Computed values

formula; symmetry; theory; remark; result
Ag2Au9Ga; P4/mmm; r2SCAN; -; atomic volume 17.3 Å³ per atom
CdPuF6; R-3m; r²SCAN+U; -; atomic volume 21.0 Å³ per atom
Rb₄Au₂O; I4/mmm; r2SCAN; -; "electron mass m* in the basal (ab) plane 0.41 m_0; effective electron mass in the c direction 1.6 m_0"
AgIn₂S₄; Fd3̄m; r2SCAN; -; "elastic constant C11 77.5 GPa; elastic constant C12 67.3 GPa; elastic constant C44 16.0 GPa"
NaCu₂SnF₈; Cmmm; r²SCAN+U; -; N(E_F) including spin-orbit coupling 0.32 per eV per atom
Rb₂BaNpTe₄; P2/m; HSE06; -; calculated smallest valence-to-conduction band separation at the same k-point 1.30 eV
Cu(C₃H₄O₃N)₂·2H₂O; P1̄; r²SCAN+rVV10 shifted to the HSE06 gap; -; "refractive index n at 52° from [100] (λ = 589 nm) 1.45; principal refractive index at 589 nm (axis inclined 30° to c) 1.65; principal refractive index at 589 nm (30° from b) 1.85"
YGaSi; Imma; r2SCAN; -; "n(Si 3p) per atom summed over filled states 2.9; barycentre of the filled part of the Si 3p band referenced to the Fermi energy -4.17 eV"
LuRuGa2; P21/m; r2SCAN; -; atomic volume 17.3 Å³ per atom
C22H30NiS4; P-1; r²SCAN + SOC; -; r2SCAN+SOC band gap 1.49 eV
Tl₂WF₆; P2₁/c; r²SCAN+U; -; "electron effective mass along b 28 m_0; effective mass of electrons at an angle of 3° to the crystallographic c axis 30 m_0"
Ti3Nb2Mo2; C2/m; r2SCAN; metallic, and in good metals electrons carry most of the heat; "bulk/shear modulus ratio 4.51; longitudinal sound velocity 5.33 km/s; transverse speed of sound 2.21 km/s; Debye velocity 2.50 km/s; Debye temperature 291 K; lower limit of lattice thermal conductivity 0.83 W/m-K"
YPt4; Imma; r2SCAN; -; "Im ε_inter at ħω = 0.5 eV 58; Im ε_inter at ħω = 0.75 eV 51; Im ε_inter at ħω = 1 eV 47; Im ε_inter at ħω = 1.25 eV 37; Im ε_inter at ħω = 1.5 eV 36; Im ε_inter at ħω = 2 eV 24"
Nb₃V(PO₄)₆; P1; r²SCAN+U; -; "n(O 2p) per atom summed over filled states 5.0; VBM-referenced center of mass of the occupied O 2p partial DOS -4.84 eV"
SrCoAs₂O₇; P2₁/c; r²SCAN+U shifted to the HSE06 gap; -; "refractive index n (λ → ∞) 1.76; electronic part of the relative permittivity (ε_el) 3.09; index of refraction at 589 nm 1.78; birefringence in the long-wavelength limit 0.024; Δn at 589 nm 0.025; V_d 44"
CuSc₂(P₂O₇)₂; P2₁/c; r2SCAN; -; atomic volume 13.8 Å³ per atom
CaPt₂SnSb; P2₁/m; r2SCAN; -; "Im ε_inter at ħω = 0.5 eV 47; Im ε_inter at ħω = 0.75 eV 31; Im ε_inter at ħω = 1 eV 26; Im ε_inter at ħω = 1.25 eV 22; Im ε_inter at ħω = 1.5 eV 18; Im ε_inter at ħω = 2 eV 13"
C29H33BNO2P; P1; r²SCAN+rVV10; -; "average net Bader charge per C atom 0.00 e; average net Bader charge per H atom 0.00 e; average net Bader charge per B atom 1.73 e; average net Bader charge per P atom 1.89 e; average net Bader charge per O atom -1.16 e; average net Bader charge per N atom -1.56 e"
Rh₂Al₉; P2₁/c; r2SCAN; -; "main component V_zz of the EFG tensor at Rh 1.94 ×10²¹ V/m²; EFG asymmetry parameter η at the Rh site 0.72"
UN; R3̄m; r2SCAN; -; "λ at the reflectance dip 670 nm; minimum reflectance of the dip 44 %"
KNa₂Sb; Fm3̄m; r²SCAN+rVV10; -; "average net Bader charge per K atom 0.69 e; average net Bader charge per Na atom 0.78 e; average net Bader charge per Sb atom -2.25 e"
RbSrUBr₆; P3̄1c; r²SCAN+U shifted to the HSE06 gap; -; "ordinary index n_o at 589 nm (E ⊥ c) 1.74; index of refraction for c-polarized light (589 nm) 1.72"
Gd₃CdAlS₇; P6₃; r2SCAN; -; "average Bader volume of Gd 16.9 Å³; average Bader volume of Cd 15.0 Å³; average Bader volume of Al 5.0 Å³; average Bader volume of S 27.2 Å³"
YPdGa₃; I4̄m2; r2SCAN; -; bulk modulus K 103 GPa
PbBeGeO₄; Cm; r²SCAN shifted to the HSE06 gap; -; "threshold energy for direct absorption of 1 per micrometer 5.23 eV; calculated onset energy in excess of the band gap E_g 0.07 eV; threshold energy for direct absorption of 10 per micrometer 5.48 eV; absorption coefficient at 589 nm from direct transitions 0.00 per μm; photovoltaic efficiency limit of a 0.5 μm film from direct optical transitions 0.0 %"
LaZnAl; Pnma; r2SCAN; -; "Im ε_inter at ħω = 3 eV 12; Im ε_inter at ħω = 5 eV 7.6"
PdSi₃P₄; I4̄2m; r2SCAN; -; electron band mass 0.45 m_0
Co₃(C₂O₄)(SeO₃)₂; C2/m; HSE06; -; maximum absolute local magnetic moment on Co (atomic-sphere integration) 2.63 μB
Zr3MoMn8; P1; r2SCAN; -; atomic volume 15.9 Å³ per atom
La₃Mg₇Al₄; C2/m; r2SCAN; -; "ω_p 2.37 eV; √⟨v_F²⟩ 3.87 ×10⁵ m/s; figure of merit ρ_0λ 36.3 ×10⁻¹⁶ Ω m²; minimum plasma energy ħω_p 2.01 eV; ħω_p (max) 2.65 eV; ρ × λ (best axis) 30.8 ×10⁻¹⁶ Ω m²"
CeAu₂Si₂; I4/mmm; r2SCAN; -; net spin moment 0.00 Bohr magnetons per atom
Rb₄GeWSe₆; P1; r²SCAN+rVV10; -; "nearest-neighbour bond length d(W–Se) 2.32 angstrom; nearest-neighbour bond length d(Ge–Se) 2.35 angstrom; nearest-neighbour bond length d(Rb–Se) 3.36 angstrom"